Computed values

- ordered W₀.₅Mo₀.₅ (Imma), (001) surface plane, 17.8 Å thick layer: r2SCAN work function 4.73 eV
- BaHg (Pm3̄m), (110) surface plane, 14.4 Å thick layer: r2SCAN work function 2.52 eV